When ordered Al0.25In0.75P [P-43m] is calculated with PBEsol (remark: doubtful: it includes the strain energy of another functional's geometry), the enthalpy of mixing ΔH_mix from the F-43m end members InP and AlP is 7.346 meV/atom.